| Crystal | Symmetry | Method | Elastic shear modulus [GPa] | Modulus of elasticity [GPa] |
|---|---|---|---|---|
| CdAs2 (cadmium diarsenide) | P21/c, No. 14 | r2SCAN+rVV10 | 20 | 53 |